| Formula | Space group | System | Theory | Result |
|---|---|---|---|---|
| GaAuHf | P6̄2m | - | LDA (VWN) | calculated band gap 0.0 eV |
| Sn₂Nb | Fddd | at 3 GPa | r2SCAN | density of states within about 0.4 eV of the Fermi level 0.484 states/eV per atom |
| Ga₃W₂Ti | Cmmm | - | HSE06 | density of states within about 0.2 eV of the Fermi level 0.450 states/eV per atom |
| FeW₂B₂ | P4/mbm | +1.5% uniaxial strain along [001], other dimensions held | PBEsol | density of states within about 0.2 eV of the Fermi level 0.518 states/eV per atom; spin polarisation near the Fermi level -43.81 %; largest spin moment on one atom 1.532 μB; orbital moment of the most magnetic element 0.108 μB; energy relative to the unstrained cell 3.663 meV/atom; uniaxial stress, positive in tension 7.474 GPa |
| In₂Ir | Fddd | - | optB88-vdW | volume 21 Å³/atom |
| HfZrGa2 | I-4m2 | - | PBEsol | volume 18 Å³/atom |
| RuZrSi | Pnma | +1.2% uniaxial strain along [001] | r2SCAN | lattice constant a 6.483 Å; lattice constant b 4.070 Å; lattice constant c 7.348 Å; density 7.550 g/cm³; mean distance to the nearest neighbour 2.567 Å; shortest distance from Ru to its first shell of neighbours 2.434 Å |
| Ti₂ZrCr₂CP₄ | Imm2 | - | MS-PBEl | density of states within about 0.2 eV of the Fermi level 0.470 states/eV per atom; spin polarisation near the Fermi level 24.64 %; largest spin moment on one atom 2.931 μB |
| CrKF₆ | R3̄ | spins 120° spiral | HSE06 | net moment 0.0 μB/atom |
| TaMnNi5Rh | Pmmm | - | MS1 | volume 12 Å³/atom |
| TaNi6Si | P4/mmm | - | PBEsol | volume 11 Å³/atom |
| BiSnInAu₃ | R3 | - | r2SCAN | density of states within about 0.2 eV of the Fermi level 0.398 states/eV per atom |